Compound  Space group  Case  Theory  Remark  Result
Bi5Ca2In  #139  In_i^0 defect, simulation box of 32 atoms  AM05  -  near-Fermi-level density of states (DOS, window half-width ≈ 0.4 eV) 0.483 states/eV per atom
RbK3Ga4H4  Pm  -  SevenNet-l3i5+D3(BJ) (machine-learned potential)  -  volume 21.7 A^3/atom
HfS2Se2Ti  #6  sheet, number of layers: 1  HSE06+D3  -  calculated band gap 0.81 eV
ordered GaP0.8Sb0.2  #8  -  r2SCAN meta-GGA  -  enthalpy of formation -0.43 eV per atom
disilicon carbide (Si2C)  #141  -  non-SCC DFTB (tight binding)  -  volume 15.8 A^3/atom
CuNi5Te8  #119  N_i^0 defect, simulation box of 28 atoms  rMS-RPBEl  -  near-Fermi-level density of states (DOS, window half-width ≈ 0.4 eV) 0.553 states/eV per atom
chalcopyrite-ordered In0.5Ga0.5As  -  Ge_Ga defect, Ge doping level: 10%  r2SCAN+SOC  -  calculated E_LUMO − E_HOMO 0.000 eV
C2TaV  #143  Mo_Ta defect (site 3 of 3), site fraction 1/9  r2SCAN meta-GGA  -  near-Fermi-level density of states (DOS, window half-width ≈ 0.4 eV) 0.454 states/eV per atom
V5Co  Cmmm  (010) surface, 12.2 Å film  HSE06 hybrid DFT  doubtful: it includes the strain energy of another functional's geometry  γ_surf 3.24 J/m²
Cu2S4TaTl  #6  Nb_Ta defect, site fraction 1/4  HSE06 hybrid DFT  -  calculated largest energy gap near the Fermi level 2.772 eV; calculated E_LUMO − E_HOMO 2.772 eV
Fe6Ge4Mg  -  (0001) film, film thickness ~13 Å, plane indexed on the ordered lattice  r2SCAN meta-GGA  -  near-Fermi-level density of states (DOS, window half-width ≈ 0.2 eV) 0.474 states/eV per atom; degree of spin polarisation around EF -1.96 %; maximum local spin moment 2.569 μB
Au6MgPd  #139  -  DFT (PBEsol)  -  enthalpy of formation -0.26 eV per atom